First-principles data

compound  space group  system  functional  remark  surface energy [J/m²]
(0 1 0) MoCrY2CSi2 surface  Cm  3.7 Å thick  PET-OMat-S (machine-learned potential)  -  1.8
(1 0 0) RhNb2 surface  I4/mcm  12.4 Å thick  DFT-LDA  doubtful: it includes the strain energy of another functional's geometry  2.7